GaAl2As3 (I-4m2) by GFN1-xTB (tight binding) -> cell volume per atom 22.4 Å^3/atom
RbMo2O6 (Fd-3m) by LDA -> cell volume per atom 14.7 Å^3/atom